Calculated properties

| crystal | space group | system | measured | theory | remark | net magnetization [μB per atom] |
|---|---|---|---|---|---|---|
| Nb2Fe3Ni | #166 | parallel spin configuration | - | LDA (VWN) | - | 0.4 |
| cobalt (Co) | #225 | - | saturation moment per atom = 1.7 μB (close-packed cubic) | PBEsol | - | 1.6 |
| Fe4Co4N | #139 | - | - | LDA | - | 1.7 |
| USn | #166 | - | - | r2SCAN | - | 1.2 |
| LaFe2Si2N | #65 | - | - | HSE06 | not the ground state | 0.0 |
| triiron aluminide (Fe3Al) | #139 | ε_biax = -1% in the (001) plane | unstrained Fe3Al (Fm-3m): saturation moment per atom = 1.3 μB | PBEsol | - | 1.4 |
| BaMn2As2O | #123 | spin spiral with a rotation angle of 120° | - | AM05 | - | 0.0 |
| FeBi2O6 | Pnnm | - | - | r2SCAN | - | 0.2 |